Computed values

## rhombohedral Ba3Au (space group R-3m, #166)
PET-OMAD-S (machine-learned potential) results
elastic stiffness coefficient c44: 3.81 GPa
Poisson's ratio (Voigt–Reuss–Hill average): 0.265
polycrystalline longitudinal elastic wave velocity vl: 1.754 km s⁻¹
isotropic aggregate VS: 0.992 km s⁻¹
Debye temperature (elastic): 88.98 K

## cubic ScZrIrAg (space group F-43m, #216), (110) facet, d_slab = 7.0 Å
SG4 results
N(E) within ~0.2 eV of EF: 0.774 states/eV per atom

## tetragonal Rb2HgGeSe4 (space group I-4, #82), (100) facet, d_slab = 7.7 Å
DFT (LDA) results
ionization potential: 5.29 eV

## cubic Gd4Sb3 (space group I-43d, #220), Sn_Sb center, 1/12 substitution
DFT-PBEsol results
N(E) within ~0.4 eV of EF: 3.097 states/eV per atom
degree of spin polarisation around EF: -75.72 %
total magnetization of the cell: 119.6 Bohr magnetons
highest spin magnetic moment among all atomic sites: 7.241 Bohr magnetons